2H-WSSe by r²SCAN+rVV10 => density of states within about 0.2 eV of the Fermi level 0.322 states/eV per atom
VAu₅Ag₂ [I4/mmm, #139] by PBEsol => volume 16.6 Å³/atom
LuAlCl₆ [C2, #5] by r²SCAN+D3(BJ) (remark: doubtful) => hole mass (harmonic mean over directions) 1.768 m_e
Ga₃AlBSb₅ [R3m, #160], +1% (0001) biaxial strain by r2SCAN => volume 27.3 Å³/atom
Ga₂SnTe [I4̄2d, #122], +1.5% [100] uniaxial strain by PET-OMat-S (machine-learned potential) => volume 31.6 Å³/atom
Mg2Cd8S6TeSe3 [Pm], at 4 GPa by GW (G0W0@r²SCAN) => computed smallest direct gap 2.172 eV
TiZrN₂ [C2/m, #12], +1.6% [010] uniaxial strain by PBEsol => computed band gap 0.00 eV
SnSb [Pmna, #53] by AM05 => computed band gap 0.00 eV [measured: SnSb (phase not stated): band gap = 0 eV (a metal, no gap)]